Formula	Space group	Case	Method	Remark	Result
NaCl-type ruthenium monohydride	-	Fe on the Ru site, 1 out of 16	DFT-HSE06	-	electronic density of states near the Fermi level (within about 0.4 eV) 0.414 states/eV per atom; spin polarization near E$_{F}$ -8.73 %; net μ$_{spin}$ per cell 2.422 μB; maximum atom-resolved spin moment 3.395 μB
trigonal Hf$_{3}$NbC$_{2}$Si$_{2}$	P3m1, trigonal	neutral Nb antisite on the Hf site (site 1 of 3), 32-site supercell	rSCAN	-	electronic density of states near the Fermi level (within about 0.4 eV) 0.378 states/eV per atom
rhombohedral Y$_{8}$C$_{3}$NS$_{4}$	R$\bar{3}$m, rhombohedral	Te on the S site (site 2 of 2), 1 out of 8	DFT-HSE06	-	electronic density of states near the Fermi level (within about 0.4 eV) 0.132 states/eV per atom
triclinic Y$_{6}$As$_{2}$Sb$_{3}$Bi	P$\bar{1}$, triclinic	neutral Bi antisite on the Sb site (site 1 of 2), 36-site supercell	DFT-r2SCAN	-	electronic density of states near the Fermi level (within about 0.4 eV) 0.118 states/eV per atom
tetragonal Nb$_{4}$O$_{5}$	P4$_{2}$/nmc, tetragonal	Bi on the Nb site, 1 out of 16	DFT-HSE06	-	electronic density of states near the Fermi level (within about 0.4 eV) 0.180 states/eV per atom
SnSTe	C2	neutral H interstitial, 24-atom cell	DFT-r2SCAN	-	electronic density of states near the Fermi level (within about 0.4 eV) 0.203 states/eV per atom
CaZn	Cmcm	neutral Ca interstitial, 24-atom cell	r2SCAN+D4	-	electronic density of states near the Fermi level (within about 0.4 eV) 0.674 states/eV per atom
cubic Sc$_{4}$Rh$_{7}$Ge$_{6}$	Im$\bar{3}$m, cubic	Bi on the Ge site, 8.33% Bi doping	mBEEF	-	electronic density of states near the Fermi level (within about 0.4 eV) 0.396 states/eV per atom
orthorhombic Mg$_{2}$CuGa$_{8}$	Cmmm, orthorhombic	Sn on the Ga site (site 2 of 3), 1 out of 24	DFT-PBEsol	-	electronic density of states near the Fermi level (within about 0.4 eV) 0.361 states/eV per atom
Pt2Te3	C2/m	Ag substituting for Pt (next to 6 Te), 1 in 12	DFT-HSE06	-	electronic density of states near the Fermi level (within about 0.4 eV) 0.320 states/eV per atom
Ti4Nb3N7	C2/m	neutral Nb vacancy (site 2 of 2), 42-atom cell	DFT-r2SCAN	-	electronic density of states near the Fermi level (within about 0.4 eV) 0.346 states/eV per atom
cubic V$_{6}$RuCo	Pm$\bar{3}$, cubic	Cu on the Co site, 1 out of 4	DFT-HSE06	-	electronic density of states near the Fermi level (within about 0.4 eV) 0.520 states/eV per atom
B2 VRu	-	Pd on the vanadium site, 6.25% Pd doping	EV93	-	electronic density of states near the Fermi level (within about 0.4 eV) 1.233 states/eV per atom
hexagonal Sr$_{2}$NiCuAs$_{2}$	P$\bar{6}$m2, hexagonal	neutral Cu antisite on the As site (next to 3 Cu), 24-site supercell	DFT-HSE06	doubtful	electronic density of states near the Fermi level (within about 0.4 eV) 0.201 states/eV per atom
tetragonal copper monoxide	P4$_{2}$/mmc, tetragonal	-	DFT-r2SCAN	doubtful: a missing or small moment may come from starting with too little spin, or none	electronic density of states near the Fermi level (within about 0.4 eV) 0.568 states/eV per atom
cubic CrCo$_{3}$	Pm$\bar{3}$m, cubic	Mn on the Cr site, 1 out of 8	DFT-PBEsol	-	electronic density of states near the Fermi level (within about 0.4 eV) 1.268 states/eV per atom; net μ$_{spin}$ per cell 0.038 μB; maximum atom-resolved spin moment 2.422 μB
α′-Ag$_{3}$In	-	-	SCAN+rVV10	-	electronic density of states near the Fermi level (within about 0.4 eV) 0.284 states/eV per atom
tetragonal CeCr$_{2}$CSi$_{2}$	P4/mmm, tetragonal	neutral C antisite on the Si site, 24-site supercell	DFT-PBEsol	-	electronic density of states near the Fermi level (within about 0.4 eV) 1.258 states/eV per atom
orthorhombic Mg$_{5}$Zn	Pmmm, orthorhombic	-	DFT-r2SCAN	-	electronic density of states near the Fermi level (within about 0.4 eV) 0.368 states/eV per atom
tetragonal Rh$_{2}$NiGa$_{3}$	P4/mmm, tetragonal	Al on the Ga site (14-fold site), 1 out of 12	OFR2	-	electronic density of states near the Fermi level (within about 0.4 eV) 0.453 states/eV per atom
orthorhombic Sc$_{7}$Ga$_{3}$N$_{2}$	Cmmm, orthorhombic	neutral Ga antisite on the N site, 24-site supercell	DFT-r2SCAN	-	electronic density of states near the Fermi level (within about 0.4 eV) 0.581 states/eV per atom
hexagonal Ta$_{3}$NbCo$_{12}$	P$\bar{6}$m2, hexagonal	neutral Ta vacancy (site 1 of 2), 48-site supercell	DFT-PBEsol	-	electronic density of states near the Fermi level (within about 0.4 eV) 1.245 states/eV per atom; spin polarization near E$_{F}$ -6.47 %; net μ$_{spin}$ per cell 7.683 μB; maximum atom-resolved spin moment 0.925 μB
Mo2C	P-31m	Ti substituting for Mo, 1 in 18	TM	-	electronic density of states near the Fermi level (within about 0.4 eV) 0.613 states/eV per atom
face-centered cubic metallic silver	-	-	DFT-PBEsol	-	electronic density of states near the Fermi level (within about 0.4 eV) 0.278 states/eV per atom